First-principles data

initially bare amorphous InGaZnO4, then modified (added HF: 7.7 per nm²), recoil ejection of InF from the surface, kick along the outward normal to the group InF as a whole, which has 3 In-O and 2 In-F bonds to the surface and whose In lies 1.80 Å below the highest atom, 1.16 nm² cell at 0 K
functional: DFT (r2SCAN)
remark: a learned potential made the glass; on a coarse k-mesh that may miss the band edges
computed band gap Eg of the slab prior to recoil: 2.34 eV